TaAlMg₂N₄ in Pc by r2SCAN, of the electrons alone, at long wavelengths => optical birefringence 0.077, real part of the refractive index 2.178
HfLuB₄ (101̄3) in P6/mmm by r²SCAN => surface energy per unit area 2.96 J m-2
Hf₃ON₃ in P4/mmm by r²SCAN => formation energy per atom -2.05 eV atom⁻¹
ScFeI in F4̄3m, NSP calculation by r²SCAN => bulk modulus K 116 GPa
Au₂Sb₂TeSe in P1̄ by HSE06 => theoretical energy gap 0.35 eV
Al₂BeSiS₆ in Cmc2₁ by r2SCAN with the gap of HSE06, with independent particles => maximum principal long-wavelength index of refraction 2.48, E_0 (Wemple-DiDomenico model) 6.5 eV
Lu₃C₂ in P3̄m1 by r2SCAN+D4 (remark: the magnetic order is undecided) => net magnetization 0.18 μ_B/atom
Ga₂NiLi in P4/mmm by r2SCAN+rVV10 => formation energy per atom -0.33 eV atom⁻¹
Ga₄CaNaP₄ in P3̄m1 by PBEsol => theoretical density 3.75 g/cc, energy above the convex hull of competing phases 40 meV/atom, density of states at the Fermi energy 0.24 per eV per atom
WTe₂I in Pmmn by r2SCAN+rVV10 => transport spin polarization (negative if minority spins dominate) 0.00 %, rms Fermi velocity 6.59 10⁵ m/s, minimum directional plasma frequency 0.59 eV, resistivity scaling figure of merit ρ_0 × λ 29.7 10⁻¹⁶ Ω m², ρ_0λ along the optimal transport axis 16.5 10⁻¹⁶ Ω m², (ρλ)_max (worst axis) 277.5 10⁻¹⁶ Ω m²
Pt2Ag4Ga in I4/mmm by r²SCAN => formation energy per atom -0.25 eV atom⁻¹
Ni14BeGe5 in P4/nmm by r²SCAN => formation energy per atom -0.24 eV atom⁻¹